Calculated properties

crystal; symmetry; case; functional; remark; result
orthorhombic Ti4Si3Ge; Fmmm; +1.2% uniaxial strain along [001]; PBEsol; -; "density of states within about 0.2 eV of the Fermi energy 0.597 states/eV per atom; strain-induced change in total energy 0.569 meV/atom; uniaxial stress (tension positive) 1.166 GPa"
trigonal Cu2InScO4 (copper indium scandium oxide); P-3m1; -; revPBE; -; conduction-band effective mass 0.49 m0
CdZnS2; P-4m2; +0.5% biaxial strain in the (110) plane; PBE+D3; -; volume per atom 22.2 Å³/atom
monoclinic OsSbSe; P21/c; +2.4% biaxial strain in the (001) plane; CHGNet 0.3.0 (machine-learned potential); -; volume per atom 20.7 Å³/atom
In2GaAlS6; P-6m2; -; HSE06@PBE; -; theoretical min. direct gap 1.032 eV
AuCl (gold chloride); -; ultrathin sheet; LDA; -; electron affinity χ 3.62 eV
orthorhombic LaCo2BP; Cmcm; -; PBE; -; largest atomic spin magnetic moment 0.000 μ_B
MgO (magnesium oxide); -; ultrathin sheet; PBE; -; average in-plane Young's modulus of the sheet 114.3 N/m
hexagonal SnS (tin sulfide); P-6m2; -; PBE; -; "density of states within about 0.2 eV of the Fermi energy 0.214 states/eV per atom; average vF 6.660 10⁵ m/s"
orthorhombic intermetallic Ti2NbCo8Cu; Pmm2; -1% biaxial strain in the (001) plane; MACE-MPA-0 (machine-learned potential); -; volume per atom 12.3 Å³/atom
tetragonal Sr2PbSnO6 (strontium lead tin oxide); I4/m; at 6 GPa; PBE; doubtful; orientationally averaged effective hole mass (harmonic average) 1.289 m0
Sn4Se3STe4; -; ultrathin sheet, -1% biaxial strain in its plane; PET-MAD-S 1.6 (machine-learned potential); -; "strain-induced change in total energy 1.946 meV/atom; average in-plane stress σ2D (+ tensile, − compressive) -0.705 N/m"